| Crystal | Symmetry | Case | Method | Remark | Result |
|---|---|---|---|---|---|
| Al3AsN2 | I-4m2 | - | DFT-r2SCAN | - | lowest optical phonon at the zone centre (negative if imaginary) 148.1 cm⁻¹ |
| As3HfNi4PTiZr | Pm | (001) biaxial strain, ε = +2% | DFT-r2SCAN | - | lattice constant a 6.392 Å; lattice constant b 3.783 Å; lattice constant c 7.028 Å; density 7.898 g/cm³; mean distance to the nearest neighbour 2.421 Å; shortest distance from As to its first shell of neighbours 2.365 Å |
| monoclinic copper germanium sulfide | - | (100) biaxial strain, ε = -2% | DFT-PBEsol | doubtful: two programs disagree under PBEsol | energy relative to the unstrained cell 8.019 meV/atom |
| Ge4MnRu3 | R3 | - | PET-OMat-S (machine-learned potential) | - | formation energy -0.22 eV/atom |
| silver(III) oxide | Fdd2 | - | M06-2X | - | calculated smallest direct gap 5.245 eV |
| AuZn5 | P21/m | (010) biaxial strain, ε = -0.75% | DFT-r2SCAN | - | density of states within about 0.4 eV of the Fermi level 0.246 states/eV per atom; energy relative to the unstrained cell 1.056 meV/atom; mean in-plane stress, positive in tension -1.187 GPa |
| CrWN2 | Pmm2 | +1.6% biaxial strain in the (001) plane, other dimensions held | DFT-r2SCAN | - | mean distance to the nearest neighbour 2.128 Å; shortest distance from W to its first shell of neighbours 2.123 Å; longest distance from W to its first shell of neighbours 2.165 Å |
| Al2GeMn | P63/mmc | - | DFT-r2SCAN | - | density of states within about 0.2 eV of the Fermi level 0.455 states/eV per atom |
| SrCaMgH6 | P3m1 | - | DFT-PBEsol | - | calculated band gap 2.13 eV |
| Fe5Ru4Si3 | Imm2 | on the lattice of Fe5Co4Si3 | DFT-HSE06 | - | density of states within about 0.4 eV of the Fermi level 0.192 states/eV per atom; spin polarisation near the Fermi level 3.26 %; largest spin moment on one atom 3.296 μB |
| TiPtNiHg | I-4m2 | - | SevenNet-0 (machine-learned potential) | doubtful: it relaxed to a cell whose proportions differ from the given one's by over 8% | bulk modulus 174 GPa |
| S5SnSr4 | I4/m | - | DFT-HSE06 | - | calculated band gap 2.26 eV |